Task: estimate the PBEsol result for orthorhombic PdIrSi$_2$ (Pmm2, orthorhombic) (on the lattice of PdNiSi2).
Answer: mean distance to the nearest neighbour 2.356 Å and mean distance from the Ir site to its 10 nearest neighbours 2.603 Å

Task: estimate the PBEsol result for tetragonal SrCa$_2$F$_6$ (I4/mmm, tetragonal) (+3% uniaxial strain along [100], other dimensions held).
Answer: mean distance to the nearest neighbour 2.394 Å, shortest distance from Ca to its first shell of neighbours 2.370 Å and longest distance from Ca to its first shell of neighbours 2.421 Å

Q: What does PBEsol give for monoclinic InGaPSb (Pm, monoclinic) (-2.25% uniaxial strain along [100], other dimensions held)?
A: The mean distance to the nearest neighbour is 2.487 Å, the shortest distance from Sb to its first shell of neighbours is 2.582 Å and the longest distance from Sb to its first shell of neighbours is 2.746 Å.

Task: estimate the PBE+D3(BJ) result for tetragonal CuSnO$_2$ (P4mm, tetragonal).
Answer: mean distance to the nearest neighbour 2.026 Å, lattice constant a 3.832 Å and mean distance from the Cu site to its 4 nearest neighbours 1.948 Å

Task: estimate the PBEsol result for CuAlNBr (I212121) (+1.6% biaxial strain in the (001) plane, other dimensions held).
Answer: mean distance to the nearest neighbour 2.036 Å, shortest distance from N to its first shell of neighbours 1.845 Å and longest distance from N to its first shell of neighbours 1.930 Å

Q: What does PBEsol give for trigonal Au$_4$CuAgSn$_6$ (P3m1, trigonal) (+1.5% uniaxial strain along [0001], other dimensions held)?
A: The mean distance to the nearest neighbour is 2.767 Å, the shortest distance from Au to its first shell of neighbours is 2.610 Å and the longest distance from Au to its first shell of neighbours is 2.867 Å.

Task: estimate the PBE result for MgZn2O3 (P3m1) (-4.5% biaxial strain in the (10-10) plane, other dimensions held).
Answer: mean distance to the nearest neighbour 1.936 Å, shortest distance from Zn to its first shell of neighbours 1.939 Å and longest distance from Zn to its first shell of neighbours 1.971 Å

Task: estimate the PBEsol result for monoclinic MoTi$_2$NbN$_4$ (P2/m, monoclinic) (on the lattice of ZrTi2NbN4).
Answer: mean distance to the nearest neighbour 2.149 Å and mean distance from the Mo site to its 6 nearest neighbours 2.214 Å